{"compound": "Mg-Hf-Zn-Ga compound MgHfZnGa", "space_group": "Pmmm", "system": "at the lattice parameters of MgTiZnGa", "method": "HISS", "lowest zone-center optical phonon frequency (negative if imaginary) [cm-1]": 140.3}
{"compound": "Ca2PtGaO6 (calcium platinum gallium oxide)", "space_group": "R-3", "method": "DFT (PBEsol)", "lowest zone-center optical phonon frequency (negative if imaginary) [cm-1]": 54.14}